orthorhombic RuW (space group Cmmm, #65)
functional: HSE06
mean density of states in a window of roughly ±0.2 eV centred on EF: 0.309 states/eV per atom
⟨vF⟩: 6.048 10⁵ m/s

tetragonal RuCr4 (space group I4/m, #87), -1% biaxial strain in the (001) plane
functional: HSE06
mean density of states in a window of roughly ±0.2 eV centred on EF: 0.695 states/eV per atom
total energy per atom referenced to zero strain: 4.410 meV per atom
mean biaxial stress (tension positive): -6.351 GPa

tetragonal PdHf2Sb3 (space group P-4m2, #115)
functional: HSE06
mean density of states in a window of roughly ±0.2 eV centred on EF: 0.342 states/eV per atom

tetragonal GaZn2SrSi (space group I4mm, #107), +0.8% uniaxial strain along [100]
functional: HSE12s
mean density of states in a window of roughly ±0.2 eV centred on EF: 0.208 states/eV per atom
total energy per atom referenced to zero strain: 0.469 meV per atom
longitudinal stress in uniaxial tension (+) or compression (−): 0.908 GPa

hexagonal VSe (space group P-6m2, #187), on the lattice of TiSe
functional: PBEsol
mean density of states in a window of roughly ±0.2 eV centred on EF: 1.018 states/eV per atom
⟨vF⟩: 2.720 10⁵ m/s

hexagonal MgLu2 (space group P63/mmc, #194), on the lattice of Lu2In
functional: r2SCAN+SOC
mean density of states in a window of roughly ±0.2 eV centred on EF: 1.054 states/eV per atom

BaRuP (space group P4/nmm)
functional: AM05
mean density of states in a window of roughly ±0.2 eV centred on EF: 0.645 states/eV per atom

Hg2SSe (space group I41/amd), at 2 GPa
functional: r2SCAN
mean density of states in a window of roughly ±0.2 eV centred on EF: 0.443 states/eV per atom

fcc Cu, -1% uniaxial strain along [110]
functional: WC
mean density of states in a window of roughly ±0.2 eV centred on EF: 0.300 states/eV per atom
⟨vF⟩: 10.86 10⁵ m/s
free-carrier plasma energy averaged over all directions: 9.066 eV
directionally averaged resistivity–mean free path product: 6.552 10⁻¹⁶ Ω m²
experiment: unstrained Cu (Fm-3m): plasma energy = 8.9 eV

orthorhombic SnHgSe (space group Cmme, #67), at 3 GPa
functional: AM05
mean density of states in a window of roughly ±0.2 eV centred on EF: 0.139 states/eV per atom

tetragonal SnPd5Se2 (space group I4/mmm, #139), +1.5% biaxial strain in the (001) plane
functional: GAM
mean density of states in a window of roughly ±0.2 eV centred on EF: 0.491 states/eV per atom

FeS (space group P4/nmm), -1% uniaxial strain along [100]
functional: HSE06+D3(BJ)
mean density of states in a window of roughly ±0.2 eV centred on EF: 0.280 states/eV per atom
⟨vF⟩: 4.928 10⁵ m/s
total energy per atom referenced to zero strain: 0.431 meV per atom
longitudinal stress in uniaxial tension (+) or compression (−): -0.701 GPa